Computed values

| Crystal | Space group | Case | Theory | Remark | Result |
|---|---|---|---|---|---|
| Y<sub>4</sub>SiSeS<sub>2</sub> | #10 | neutral Vac<sub>Se</sub> defect, relative to the pure elements, supercell of 32 atoms | rev-vdW-DF2 | doubtful: it includes the strain energy of another functional's geometry | formation enthalpy 4.30 eV |
| Zn<sub>2</sub>ScGe | #123 | neutral Zn<sub>Sc</sub> defect, 32-atom supercell | DFT-r2SCAN | - | DOS within ~0.4 eV of E<sub>F</sub> 0.307 states/eV per atom |
| AgPdRb<sub>2</sub>F<sub>6</sub> | #139 | neutral Vac<sub>F</sub> defect (site 2 of 2), relative to the pure elements, supercell of 30 atoms | DFT-r2SCAN | doubtful: it includes the strain energy of another functional's geometry | formation enthalpy 2.82 eV |
| In<sub>3</sub>Sc<sub>2</sub>YN<sub>6</sub> | #47 | Si<sub>N</sub> defect (next to 4 In and 2 Sc), 1 out of 24 | DFT-r2SCAN | - | total spin magnetic moment of the cell 1 μ_B; maximum local spin moment 0.340 μ_B |